TM predicts that Ru2PtNiAl4 (space group P4mm, No. 99) has an energy of formation of -0.75 eV per atom.

HSE06 gives MgS (space group P3m1, No. 156) an energy of formation of -1.55 eV per atom. Experiment gives MgS (Fm-3m) a formation enthalpy of -346 kJ/mol (298.15 K).

LDA predicts that FeB-type HfSi (space group Pnma, No. 62) (remark: doubtful: it includes the strain energy of another functional's geometry) has an energy of formation of -0.90 eV per atom. Measurements on HfSi (Pnma) find a formation enthalpy of -34 kcal/mol (298 K, listed as formation energy).

PET-MAD-S 1.6 (machine-learned potential) predicts that AuCu4 (space group I4/mmm, No. 139) has an energy of formation of 0.01 eV per atom.

RPA@r²SCAN predicts that RuPt2Ni2Si5 (space group P4mm) (remark: doubtful: it includes the strain energy of another functional's geometry) has an energy of formation of -0.18 eV per atom.

r2SCAN gives Ca2ScAsO6 (space group Fm-3m, No. 225) an energy of formation of -2.86 eV per atom.

HSE06 gives cubic CsMnCl3 an energy of formation of -1.84 eV per atom. As measured, CsMnCl3 (CsMnCl3-I, rhombohedral, R-3m) has a formation enthalpy of -228.8 kcal/mol (298 K, solution calorimetry).

r2SCAN predicts that BaSrHg2Sb2 (space group P-3m1, No. 164) has an energy of formation of -0.75 eV per atom.